Simulation summary

[r²SCAN with semicore states] In-Ga-Zn oxide (amorphous, 3:1:2 metal atomic ratio), O atom (bonded to 1 In, 2 Ga and 1 Zn at 1.99 to 2.25 Å), pristine structure from quench run 7 (remark: such values missed their lab check; a learned potential made the glass; the sign means little, as η is near 1): quadrupole coupling C_Q of ¹⁷O = -3.20 MHz
[ωB97M-V//ωB97X-D3(BJ)] dissociative electron attachment to gas-phase ClNO yielding NCl⁻ + O (remark: not checked against measurements): thermochemical threshold energy at 0 K = 4.59 eV